Simulation summary

Calculations on Ge2TaO6 [Pc] with DFT (r2SCAN) yield a density of 5.40 g/cm3, an E_hull (compound itself excluded from the hull) of 881 meV per atom and a cohesive energy (E_coh) of 5.02 eV per atom.
Calculations on Sc2TiSnO6 [Ibca] with r2SCAN+rVV10 yield a ΔHf of -3.05 eV per atom.